{"formula": "Cl6 Hg1 Sn1", "sg": "R3̄, No. 148", "xc": "SevenNet-l3i5 (machine-learned potential)", "V/N [A^3/atom]": 27}
{"formula": "AlB2-type ScZn₂", "xc": "PBEsol", "D(E) averaged from about 0.2 eV below to about 0.2 eV above EF [states/eV per atom]": 0.711, "average Fermi velocity [10⁵ m/s]": 4.669, "modulus of rigidity (Hill average) [GPa]": 57.12, "VRH Young's modulus [GPa]": 140.6, "C11 [GPa]": 194.0, "C12 [GPa]": 49.18}
{"formula": "Pt6 Sb1 Y1", "sg": "P4/mmm, No. 123", "xc": "r2SCAN+SOC", "D(E) averaged from about 0.2 eV below to about 0.2 eV above EF [states/eV per atom]": 0.344}
{"formula": "Al1 Ga1 O3", "sg": "R3c, No. 161", "xc": "r2SCAN", "mass density [g/cm^3]": 5.301, "average distance from each atom to its closest neighbor [Å]": 1.880, "a [Å]": 4.879, "unit-cell parameter c [Å]": 13.19, "⟨d⟩ from the Ga site to its 6 NNs [Å]": 2.000}
{"formula": "Ba2 O5 Sc2", "sg": "P4/mmm, No. 123", "case": "pressure: 9 GPa", "xc": "LDA", "lowest q = 0 optical phonon frequency ν_opt (minus sign if imaginary) [cm⁻¹]": 97.14}
{"formula": "Cd5 S3 Se1 Te2 Zn1", "sg": "Cm, No. 8", "case": "-1% isotropic strain within the (010) plane", "xc": "r2SCAN", "lowest q = 0 optical phonon frequency ν_opt (minus sign if imaginary) [cm⁻¹]": 32.38}
{"formula": "Br1 Cs1 F2", "sg": "R3̄m, No. 166", "case": "+0.75% isotropic strain within the (0001) plane", "xc": "r2SCAN", "static εr": 7}
{"formula": "Al3 As2 Cu1 Te2", "sg": "P4̄m2, No. 115", "xc": "r2SCAN", "lowest q = 0 optical phonon frequency ν_opt (minus sign if imaginary) [cm⁻¹]": 54.18}